DFT results

When OH-terminated α-cristobalite SiO2(101) (4.9 single Si-OH per nm²) after uptake of 1.2 HF per nm² (simulation cell with a 1.63 nm² cross-section parallel to the surface) is calculated with r2SCAN+rVV10 (remark: from a provisional projection), the mean F-Si ICOHP for added F bonded to 1 Si is -8.84 eV and the avg. F-Si bond order from ICOBI, added F on 1 Si is 0.65.
When the gas-phase reaction Rh(Me-amd)(CO)2 → Rh(Me-amd)(CO) + CO (Me-amd: N,N'-dimethylacetamidinato) is calculated with a collision-limit estimate on ωB97M-V//PBE0-D3(BJ) (remark: not checked against measurements), the maximum possible log10 k∞ at 200 °C, k∞ in s⁻¹ is -3.7, the maximum possible log10 k∞ at 300 °C, k∞ in s⁻¹ is 0.1 and the maximum possible log10 k∞ at 400 °C, k∞ in s⁻¹ is 2.7.
We ran r2SCAN+rVV10 on the band of the rock of NH2 bonded to N (mixed with the bend of NH bonded to Mo and N; one mode per cell) at the reacting site after the step N-MoF5* + N2H4 → N-MoF4(NHNH2)* + HF (earlier: MoF6 binds at N-H and loses F as HF; one surface proton had also moved) on NH2/NH-terminated β-Si3N4(0001) (6.0 NH2 nm⁻², 6.0 NH nm⁻²) (cell covering 1.5 square nanometres) (remark: the product may have lower forms) and found that its relative contribution of the named vibration to the band is 50 %.
When B2 BeCu (monocrystalline with (111) top facet, current flow in the plane of that facet and normal to [10-1], zero surface specularity) is calculated with r2SCAN + a Boltzmann size-effect model (remark: not checked against measurements; its bulk resistivity comes from a calculation that missed its lab check), the thin-film resistivity at 295 K and 5 nm thickness is 10.9 μΩ-cm, the thin-film resistivity at 295 K and 10 nm thickness is 7.44 μΩ-cm and the thin-film resistivity at 295 K and 20 nm thickness is 5.57 μΩ-cm.
We ran r2SCAN+rVV10 on HCOOH adsorbed on diamond(100)-(2×1), with one H on each dimer atom (coverage 0.99 per nm², intact) and found that its net QTAIM charge of the adsorbate is -0.02 e and its vacuum level shift upon adsorption is -0.05 eV.
We ran HSE06 hybrid DFT on a pair made of a B atom occupying a Ga lattice site and a Ga vacancy defect (BGa–VGa) in α-gallium nitride (charge -2, spin 1/2, about C1 symmetry, nucleus: Ga with 4 N at 1.93 to 2.00 Å, 2.0 Å from the atom with the most spin) (remark: the sign means little, as η is near 1) and found that its e²qQ/h for ⁶⁹Ga is -17.1 MHz and its η is 0.98.
When an O atom (of a hydroxyl; neighbours Zn at 1.94 Å (which has 4 O), Zn at 2.03 Å (5 O), Zn at 2.07 Å (4 O); H at 1.020 Å; 1.02 Å from the defect) at interstitial H (charge +1; as a hydroxyl; nearest metals Zn at 2.2 Å, Zn at 2.4 Å, Zn at 2.4 Å, Ga at 2.6 Å and Zn at 2.8 Å) in amorphous In-Ga-Zn oxide (In:Ga:Zn = 1:3:6) is calculated with HSE06 ΔSCF on r2SCAN geometries (remark: a learned potential made the glass; includes a lasting rearrangement of the glass; without the cell's charged background, about 0.2 eV higher per unit of positive charge), the EB(O 1s) − ⟨EB(O 1s, defect-free film)⟩ is 1.27 eV.
We ran rev-vdW-DF2 on CH2* → CH* + H* on Ir(111) already carrying 5.8 × 10¹⁴ I adatoms/cm² (1.03 nm² of surface per periodic cell) (remark: this method missed its lab check on clean surfaces' barriers; an adsorbed state may be short-lived; the saddle is mainly another motion than the bond's breaking) and found that its activation barrier relative to the adsorbed reactant is 0.13 eV.
When a Cl atom (in Cl4Ta; bonded to Ta; one of 2 alike) of the adsorbed product of the step O-H* + TaCl5 → O-TaCl4* + HCl on hydroxylated m-HfO2(-111) with terminal and bridging OH coverages of 2.3 and 2.3 nm⁻² (adsorbed at a surface density of 0.76 × 10¹⁴ per cm²) is calculated with PBEsol ΔSCF on r2SCAN+rVV10 geometries (remark: its lab check passed, but had no case like this; the product may have lower forms), the Cl 2p3/2 BE (vs. E_vac of the adsorbate-free surface, one-point calibration to experiment) is 203.65 eV.
We ran LDA on rescaled PBEsol geometries on the (01-16) surface of Ru (P63/mmc) (unreconstructed, vicinal to (0001)) (remark: not checked against measurements) and found that its work function is 4.99 eV. In experiments on Ru (hcp, P63/mmc), the work function is 4.71 eV (298 K).
We ran G₀W₀@r2SCAN + r2SCAN+rVV10 relaxation energies on a B atom occupying a Mo lattice site (BMo) in 3R-molybdenum disulphide (remark: a doubtful quasiparticle; not converged with the cell's size; not checked against measurements) and found that its (0/1−) thermodynamic transition level above the valence band edge is 0.34 eV.
We ran PBE0-D3(BJ)/SMD//B3LYP-D4 with no outer waters on the aqueous conversion of [Cu(NH3)(H2O)4]²⁺ (square pyramidal, doublet) to [Cu(NH3)(H2O)3]²⁺ (square planar, doublet) (atom balance closed with H2O(liq)) (remark: not checked against measurements) and found that its ΔG° at 25 °C is 15.3 kJ/mol.
We ran r2SCAN meta-GGA on Ru on Al's site in alpha-Al2O3 (R-3c) (net spin 1 μB at charge -4 and 0 μB at charge -5) (remark: one charge is never the lowest (negative U); an unsure charge correction; such energies were too low in their lab check) and found that its vertical photoionization energy for electron emission from charge state -5 is 1.68 eV and its vertical emission energy for recombination of a valence band hole with the defect in charge state -5 is 5.47 eV.
When isolated Cd atom on substrate-free 1H-WSe2 single layer with a through-thickness Se divacancy, one Se atom missing from each face at the same lateral site is calculated with HSE06+rVV10 on r2SCAN+rVV10 geometries (remark: the same calculation in r2SCAN+rVV10 missed its lab check), the binding energy at the most stable site, relative to the free atom (positive = bound) is 0.38 eV, the transition-state energy for penetration relative to the free atom is 2.05 eV, the energy relative to an adatom on the pristine sheet at its deepest site is -0.13 eV and the energy at the through-sheet saddle point with respect to an adatom on the defect-free sheet is 2.30 eV.
We ran r2SCAN on r2SCAN+rVV10 geometries on one Ar atom in amorphous SiOₓ with x = 1.75 (modelled as Si40O70) (remark: not checked against measurements; the glass is a bond-switching model) and found that its median over 5 cells of the minimum solution energy (relative to the free gas, negative if bound) is -0.09 eV.
We ran HSE06 on r2SCAN geometries on a Zn atom (neighbours O at 1.94, 2.00, 2.06 and 2.20 Å; nearest metal Zn at 3.11 Å; 2.09 Å from the defect) at an O vacancy (charge +1; the missing O was bonded to 2 In and 2 Zn; nearest metals Zn at 1.8 Å, In at 2.0 Å, Zn at 2.1 Å, In at 2.4 Å and Ga at 3.4 Å) in amorphous InGaZnO4 quenched at 270 K/ps (remark: a learned potential made the glass; it may ionize in a larger cell; this form is never the stable one in HSE06) and found that its s-projected atomic spin population (PAW sphere) is 0.015 electrons, its spin-up minus spin-down p occupancy of the atom's PAW sphere is 0.010 electrons and its on-site d spin population (PAW sphere) is 0.006 electrons.